DFT results

[DFT-PBE] Nb2AlC MAX phase in P63/mmc: near-Fermi-level density of states (DOS, window half-width ≈ 0.2 eV) = 0.397 states/eV per atom
[DFT-r2SCAN] Cu3Sn in P63/mmc, on the lattice of Ni3Sn: near-Fermi-level density of states (DOS, window half-width ≈ 0.2 eV) = 0.230 states/eV per atom
[DFT-r2SCAN] hcp Ag in P63/mmc: near-Fermi-level density of states (DOS, window half-width ≈ 0.2 eV) = 0.277 states/eV per atom, average electron speed at the Fermi level = 13.75 10⁵ m/s
[DFT-r2SCAN] TiTaIr2 in P4/mmm: near-Fermi-level density of states (DOS, window half-width ≈ 0.2 eV) = 0.566 states/eV per atom, average electron speed at the Fermi level = 4.589 10⁵ m/s, Drude plasma energy ħω_p averaged over directions = 5.352 eV, intraband plasma frequency ωp (E ∥ ab) = 5.882 eV, intraband plasma energy for polarisation parallel to the c axis = 4.090 eV, orientation-averaged ρλ product = 10.59 10⁻¹⁶ Ω m²